Nb4Mn4Ru4AlGa3 (P-43m) / PBEsol / magnetic moment: 0.23 μB/atom
Sc4Ru3Fe(100) surface (I4/mmm), 4.5-Å-thick slab / HSE06 / magnetic moment: 0.36 μB/atom